Simulation summary

When Ba4FePu3O12 (space group P-1) is calculated with r2SCAN+U, the distance between the nearest plutonium and oxygen atoms is 2.05 Å, the distance between the nearest iron and oxygen atoms is 2.06 Å and the distance between the nearest barium and oxygen atoms is 2.78 Å.
When CaLaIn2 intermetallic (space group P4/mmm, tetragonal) is calculated with r2SCAN, the distance between the nearest calcium and indium atoms is 3.39 Å and the distance between the nearest lanthanum and indium atoms is 3.39 Å.
When YTi (space group Pbcm) is calculated with r2SCAN, the d_NN(Ti–Ti) is 2.82 Å and the distance between the nearest yttrium and titanium atoms is 3.04 Å.
We ran r2SCAN+rVV10 on FrLuCuS3 (space group Cmcm) and found that its distance between the nearest copper and sulfur atoms is 2.28 Å, its distance between the nearest lutetium and sulfur atoms is 2.65 Å and its distance between the nearest francium and sulfur atoms is 3.61 Å.
We ran r2SCAN on the scandium platinum antimonide Sc5Pt2Sb (space group I4/mcm, tetragonal) and found that its distance between the nearest scandium and platinum atoms is 2.78 Å and its distance between the nearest scandium and antimony atoms is 3.07 Å.
We ran r2SCAN+U on CoFeO(BO3) warwickite and found that its distance between the nearest boron and oxygen atoms is 1.34 Å, its distance between the nearest iron and oxygen atoms is 2.00 Å and its distance between the nearest cobalt and oxygen atoms is 2.02 Å.
When Rh2Pd3Pt2 intermetallic (space group C2/m, monoclinic) is calculated with r2SCAN, the d_NN(Rh–Rh) is 2.70 Å, the distance between the nearest palladium and platinum atoms is 2.74 Å, the distance between the nearest rhodium and platinum atoms is 2.74 Å and the d_NN(Pd–Pd) is 2.75 Å.
We ran r2SCAN on TaNbMo2 intermetallic (space group P4/mmm, tetragonal) and found that its distance between the nearest niobium and molybdenum atoms is 2.78 Å and its distance between the nearest tantalum and molybdenum atoms is 2.79 Å.
We ran r2SCAN on the magnesium platinum silicide Mg3Pt2Si2 (space group Pbcm, orthorhombic) and found that its distance between the nearest platinum and silicon atoms is 2.36 Å and its distance between the nearest magnesium and silicon atoms is 2.75 Å.
We ran r2SCAN+U on Tl6PuBr8 (space group P-31m) and found that its distance between the nearest plutonium and bromine atoms is 3.00 Å and its distance between the nearest thallium and bromine atoms is 3.32 Å.
We ran r2SCAN+rVV10 on Cs2TiIBr5 (space group I4mm, tetragonal) and found that its distance between the nearest titanium and bromine atoms is 2.51 Å, its distance between the nearest titanium and iodine atoms is 2.78 Å and its distance between the nearest cesium and bromine atoms is 3.80 Å.
We ran r2SCAN+U on the potassium lithium plutonium oxide K4LiPu3O12 (space group P1, triclinic) and found that its distance between the nearest plutonium and oxygen atoms is 1.84 Å, its distance between the nearest lithium and oxygen atoms is 2.01 Å and its distance between the nearest potassium and oxygen atoms is 2.79 Å.
We ran r2SCAN on Fe3Ni12Pt intermetallic (space group P4/mmm, tetragonal) and found that its distance between the nearest iron and nickel atoms is 2.46 Å, its d_NN(Ni–Ni) is 2.47 Å and its distance between the nearest nickel and platinum atoms is 2.51 Å.
We ran r2SCAN+U on the bismuth manganese platinum oxide BiMn2PtO8 (space group Cmmm, orthorhombic) and found that its distance between the nearest manganese and oxygen atoms is 1.91 Å, its distance between the nearest platinum and oxygen atoms is 1.99 Å and its distance between the nearest bismuth and oxygen atoms is 2.09 Å.
We ran r2SCAN+U+rVV10 on Cs3FeBr5 (space group I4/mcm) and found that its distance between the nearest iron and bromine atoms is 2.45 Å and its distance between the nearest cesium and bromine atoms is 3.54 Å.
When the barium palladium silicide BaPdSi2 (space group Cmcm, orthorhombic) is calculated with r2SCAN, the distance between the nearest palladium and silicon atoms is 2.43 Å, the d_NN(Si–Si) is 2.48 Å and the distance between the nearest barium and silicon atoms is 3.32 Å.
When C18H8N4Se2Te2 (space group P-1) is calculated with r2SCAN+rVV10, the distance between the nearest carbon and hydrogen atoms is 1.08 Å, the distance between the nearest carbon and nitrogen atoms is 1.16 Å, the d_NN(C–C) is 1.34 Å, the distance between the nearest carbon and selenium atoms is 1.87 Å and the distance between the nearest carbon and tellurium atoms is 2.06 Å.
We ran r2SCAN on the lanthanum cerium tantalum nitride LaCeTaN4 (space group Cmcm, orthorhombic) and found that its distance between the nearest tantalum and nitrogen atoms is 1.95 Å, its distance between the nearest cerium and nitrogen atoms is 2.09 Å and its distance between the nearest lanthanum and nitrogen atoms is 2.39 Å.
We ran r2SCAN on VMo (space group Pm-3m) and found that its distance between the nearest vanadium and molybdenum atoms is 2.65 Å.
When the calcium ytterbium oxide CaYb2O4 (space group Pnma, orthorhombic) is calculated with r2SCAN, the distance between the nearest ytterbium and oxygen atoms is 2.14 Å and the distance between the nearest calcium and oxygen atoms is 2.47 Å.
We ran r2SCAN on V2Rh3Cu intermetallic (space group P2/m, monoclinic) and found that its distance between the nearest vanadium and rhodium atoms is 2.55 Å and its distance between the nearest rhodium and copper atoms is 2.62 Å.
When the calcium neptunium chloride CaNpCl6 (space group R-3, rhombohedral) is calculated with r2SCAN+rVV10, the distance between the nearest neptunium and chlorine atoms is 2.61 Å and the distance between the nearest calcium and chlorine atoms is 2.73 Å.
When Na2CeNpN4 (space group P2/m) is calculated with r2SCAN, the distance between the nearest neptunium and nitrogen atoms is 2.06 Å, the distance between the nearest cerium and nitrogen atoms is 2.34 Å and the distance between the nearest sodium and nitrogen atoms is 2.59 Å.
We ran r2SCAN+rVV10 on strontium monoselenide (space group R3m, rhombohedral) and found that its distance between the nearest strontium and selenium atoms is 3.10 Å.